Computed values

Task: estimate the hybrid DFT (HSE06) result for Fe substituting for Ca in cubic CaSiO3 perovskite (space group Pm-3m) (1 in 8) (remark: doubtful: the cell's symmetry or starting geometry may have kept it from a lower structure).
Answer: computed widest DOS gap near the Fermi level E_F 3.890 eV and computed HOMO-LUMO gap 3.890 eV

Q: What does DFT (PBEsol) give for Nb₃Mo (space group #225)?
A: The density of states within about 0.4 eV of the Fermi energy is 1.069 states/eV per atom.

Task: estimate the HSE06+D3(BJ) result for neutral hydrogen in an interstitial position in W₂S₃Se (space group #44) (supercell size: 24 atoms, reference: pure elements) (remark: doubtful: it includes the strain energy of another functional's geometry).
Answer: defect formation energy 1.52 eV

Task: estimate the HISS result for MgLuAlO4 (space group R3m).
Answer: computed lowest direct bandgap 6.676 eV and harmonic average of the effective mass of holes over crystal directions 1.805 mₑ

Task: estimate the DFT (r2SCAN) result for neutral antisite boron on the nickel sublattice in Y₂IrNiB₂N₂ (space group #115) (supercell size: 32 atoms, reference: pure elements).
Answer: defect formation energy 2.06 eV

Task: estimate the DFT (r2SCAN) result for the (100) facet of SrIr₂As₂ (space group #139) (6.1 Å thin film).
Answer: surface formation energy 1.10 J m⁻²

Q: What does r²SCAN+SOC give for WMo₁₄Al (space group #123)?
A: The density of states within about 0.4 eV of the Fermi energy is 0.542 states/eV per atom.

Task: estimate the DFT (r2SCAN) result for the (110) facet of Ir₂Co₂NiAl₅ (space group #10) (7.9 Å thin film).
Answer: vacuum work function 4.44 eV

Q: What does HSE06@PBE give for the (010) facet of Ga₄AlAs₅ (space group #8) (6.0 Å thin film)?
A: The ionization potential (IP) is 5.50 eV.

Q: What does DFT (r2SCAN) give for Ca substituting for Mg in SrMg2Rh2 (space group I4/mmm) (10% Ca)?
A: The lattice constant a is 4.380 Å, the lattice parameter c is 11.17 Å, the mean distance between the dopant and its 4 nearest neighbours is 2.779 Å and the relative change in mean atomic volume is 2.158 %.

Q: What does DFT-LDA give for a silicon substitutional on germanium in Cu₂GeS₃ (space group #44) (1 in every 5 substituted)?
A: The density of states within about 0.4 eV of the Fermi energy is 0.128 states/eV per atom.

Q: What does r²SCAN+rVV10 give for a two-dimensional crystal of WSnS₂Te₂ (space group #8) (3L) (remark: doubtful)?
A: The vacuum work function is 5.45 eV.

Q: What does AM05 give for neutral xenon in an interstitial position in MgHfO₃ (space group #148) (supercell size: 70 atoms, reference: pure elements) (remark: doubtful: it includes the strain energy of another functional's geometry)?
A: The defect formation energy is 9.99 eV.

Task: estimate the DFT (r2SCAN) result for the (100) surface of CdZn4S3Te2 (space group Imm2) (8.1 Å film).
Answer: surface formation energy 0.32 J m⁻²

Task: estimate the DFT (PBEsol) result for a sodium substitutional on chromium in A15 Cr₃Si (1 in every 24 substituted).
Answer: density of states within about 0.4 eV of the Fermi energy 0.704 states/eV per atom, spin polarization near E_F 0.12 % and largest local magnetic moment (spin contribution) 0.287 Bohr magnetons

Task: estimate the hybrid DFT (HSE06) result for a neutral arsenic-site vacancy (site 4 of 4) in MgPd₄As₂ (space group #1) (28 atoms/cell).
Answer: density of states within about 0.4 eV of the Fermi energy 0.300 states/eV per atom

Task: estimate the MS0 result for the (010) facet of Cd₄SSe₃ (space group #12) (9.8 Å thin film) (remark: doubtful: it includes the strain energy of another functional's geometry).
Answer: surface formation energy 0.57 J m⁻²

Q: What does OFR2 give for a two-dimensional crystal of NbCoTe₂ (space group #64) (2L)?
A: The density of states within about 0.2 eV of the Fermi energy is 0.809 states/eV per atom.

Task: estimate the EAM (force field) result for Fe₃CoPt₂Ni₆ (space group #6).
Answer: atomic volume 11.4 Å³ per atom

Task: estimate the DFT (r2SCAN) result for a tungsten substitutional on tantalum (3-fold site) in Ta₄AlC₃ (space group #194) (W doping level: 3.12%).
Answer: density of states within about 0.4 eV of the Fermi energy 0.321 states/eV per atom

Q: What does hybrid DFT (HSE06) give for the (100) facet of La₃Bi₂Te (space group #71) (9.2 Å thin film) (remark: doubtful: it includes the strain energy of another functional's geometry)?
A: The surface formation energy is 0.88 J m⁻².

Q: What does hybrid DFT (HSE06) give for the (100) facet of Y₃Sc₂InN₆ (space group #12) (5.0 Å thin film)?
A: The ionization potential (IP) is 3.08 eV.

Task: estimate the r²SCAN+rVV10 result for MoRh₄ (space group #139).
Answer: computed bandgap 0.00 eV

Task: estimate the hybrid DFT (HSE06) result for the (100) facet of MgAg₂SiTe₄ (space group #121) (6.3 Å thin film) (remark: doubtful: the cells may differ in a second way, such as a distortion that only some of them made, so their differences needn't come from the stated change).
Answer: surface formation energy 0.14 J m⁻²